DFT results

ωB97M-V//r2SCAN+rVV10 predicts that adsorbed XeF2 on clean GaN(10-10) (intact molecule, surface coverage 1.01 nm^-2) (remark: not checked against measurements; at best metastable, as a reacted form is lower in r2SCAN+rVV10) has an E_ads (negative for stable adsorption) of -0.90 eV.
r2SCAN with semicore states predicts that a Zn atom (bonded to 5 O at 1.99 to 2.24 Å) in amorphous In-Zn-O with In:Zn = 2:1 (defect-free, melt-quenched sample 7) (remark: such values missed their lab check; a learned potential made the glass) has a zinc-67 quadrupolar coupling C_Q of 12.3 MHz.